First-principles data

[DFT (PBEsol)] NaBiS2 (space group I41/amd), +0.5% uniaxial strain along [110]: E_strained − E_unstrained = 0.120 meV/atom, uniaxial tensile stress (negative in compression) = 0.359 GPa
[DFT-LDA] Ta3Pd (space group Cmmm), at 8 GPa: density of electronic states g(E) within roughly 0.2 eV on either side of the Fermi level = 0.890 states/eV per atom, avg. Fermi velocity vF = 4.295 10⁵ m/s